Computed values

| Compound | System | Theory | Remark | Transition-state energy referenced to the vapor-phase reactant [eV] |
|---|---|---|---|---|
| the reaction Mo(N(CH3)2)4* → Mo(N(CH3)2)3* + N(CH3)2* on Mo(110) precovered with 11.4 O per nm² | 1.75 nm² cell | rev-vdW-DF2 | this method missed its lab check on clean surfaces' barriers; the layer has a lower arrangement that the search missed; the saddle has no imaginary mode on a rigid slab; the layer rearranges into a higher form than its reference, and a lower one may exist; getting through the layer probably has a higher barrier | -1.93 |
| H2O(ads) → OH(ads) + H(ads) on Ir(111) at an O precoverage of 5.8 nm⁻² | 1.03 nm² cell | optB88-vdW//rev-vdW-DF2 | the same calculation in rev-vdW-DF2 missed its lab check on clean surfaces' barriers; any barrier to entering the layer is left out | 0.29 |
| reaction RhCp(CO)2* → Rh(CO)2* + (Cp)* on Rh(111) precovered with 1.3 (Cp) per nm² | 1.57 nm² cell | r2SCAN+rVV10//rev-vdW-DF2 | the same calculation in rev-vdW-DF2 missed its lab check on clean surfaces' barriers; DFT didn't follow the whole path; the slab's lower magnetic state isn't used | -3.19 |
| SiHCl3* → SiCl3* + H* on O-precovered, Si-terminated tetragonal MoSi2(112) (12.1 O/nm²) | 1.24 nm² cell | optB88-vdW//rev-vdW-DF2 | the same calculation in rev-vdW-DF2 missed its lab check on clean surfaces' barriers; the layer has a lower arrangement that the search missed; the surface itself rearranges; may include a further rebuilding of the surface; only an estimate, as no saddle converged | 0.29 |
| the reaction Ru(acac)3* → Ru(CH3C(O)CHC(CH2)O)(acac)2* + H* on Ru(0001) | acac: acetylacetonate | rev-vdW-DF2 | this method missed its lab check | -3.06 |
| reaction Ni(iPr-amd)2* → Ni(CH3CH(CH3)NC(CH3)NC(CH3)CH3)(iPr-amd)* + H* on Al/Ni-terminated NiAl(110) precovered with 2.4 CH3 per nm² | 1.64 nm² cell, iPr-amd: N,N'-diisopropylacetamidinate | r2SCAN+rVV10//rev-vdW-DF2 | the same calculation in rev-vdW-DF2 missed its lab check on clean surfaces' barriers; the surface itself rearranges | -1.06 |
| dissociation of adsorbed SiCl4 into SiCl3* and Cl* on Si-terminated C54 TiSi2(111) | - | RPBE//rev-vdW-DF2 | - | 1.13 |
| bond scission in SiBr2Cl2* yielding SiBr2Cl* + Cl* on Si-terminated TiSi(210) (axes chosen so that b < c < a) | - | RPBE//rev-vdW-DF2 | only an estimate, as no saddle converged | 0.69 |
| reaction Al(Me-amd)(CH3)2* → Al(CH3)2* + Me-amd* on Ni(111) | Me-amd: N,N'-dimethylacetamidinate | RPBE//rev-vdW-DF2 | - | 0.80 |
| SiBr3I* → SiBr3* + I* on the Si-terminated NbSi2(10-12) surface | - | RPBE//rev-vdW-DF2 | - | 0.50 |